| crystal | space group | case | method | result |
|---|---|---|---|---|
| Cr6Al2GaB6 | C2/m | - | DFT-PBEsol | mean distance from the Cr site to its 6 nearest neighbours 2.155 Å |
| Fe2CoNi4 | #44 | with the lattice vectors of Fe2PtNi4 | DFT-PBEsol | mean distance to the nearest neighbour 2.504 Å; mean distance from the Co site to its 12 nearest neighbours 2.521 Å |
| PbWS2Se2 | P-3m1 | on the lattice of SnWS2Se2 | DFT (LDA) | density of states within about 0.2 eV of the Fermi level 0.342 states/eV per atom |
| Fe2CoPt2Ni3 | #47 | - | EAM (force field) | volume 11.7 Å³/atom |